Computed values

Crystal	Space group	System	Functional	Electron affinity [eV]
CaCo(CO₃)₂	R-3	(01-12) facet, top layer a half layer of O, then C, O, a half layer of O and CaCo, from the bulk band edges	HSE06 hybrid DFT	3.01